Simulation summary

TaPtGa (F-43m), -1% uniaxial strain along [110] | DFT-LDA | calculated min. direct gap: 0.784 eV
HgLiBr₃ (C2/m), (001) in-plane biaxial strain of +1%, no out-of-plane cell relaxation | r2SCAN+rVV10 | calculated min. direct gap: 2.272 eV
Sc₂MgSiN₄ (I4̄2m), keeping the MgGa₂SiN₄ lattice | DFT-LDA | calculated min. direct gap: 2.899 eV
NaAgCdGeO4 (I-4), on the lattice of NaAgCdPbO4 | GW (G₀W₀@r2SCAN) | calculated min. direct gap: 2.199 eV